DFT results

trigonal Ta5Nb (P-3m1, #164) (-0.75% [0001] uniaxial strain) was studied in r²SCAN, where its volume equals 18.0 Å³ per atom.